First-principles data

1. orthorhombic Ta2NbRh3 (Pmma): DFT-r2SCAN heat of formation -0.48 eV atom⁻¹
2. tetragonal Mg2HgCd2Se5 (I-4m2): r²SCAN+rVV10 heat of formation -0.91 eV atom⁻¹
3. triclinic Bi7TiSi8O28 (P1): DFT-r2SCAN heat of formation -2.34 eV atom⁻¹
4. Cu6MoO8 (Pm-3): DFT-HSE06 heat of formation -0.84 eV atom⁻¹